## CS2 in P42/mnm, at 4 GPa
G0W0+BSE results
lowest direct exciton binding energy: 1.094 eV
lowest bright exciton energy: 3.367 eV
n at 589 nm including e–h interaction: 2.243

## Ru3AlCo3 in R3m, -1.2% uniaxial deformation along [0001]
GGA-PBEsol results
remark: not the ground state
calculated VBM–CBM gap: 0.0 eV

## TiSiC2 in P63mc
GW (G0W0@PBE) results
calculated minimum vertical band gap: 1.694 eV

## CuNbO3 in P21/c, +2% biaxial strain in the (001) plane
HLE16 results
strong optical absorption onset E_onset at 10 μm⁻¹: 1.503 eV
reflectivity at 589 nm: 34.08 %
n(589 nm): 3.035
optical constant k at λ = 589 nm: 1.461
n(193 nm): 1.286
optical constant k at λ = 193 nm: 1.052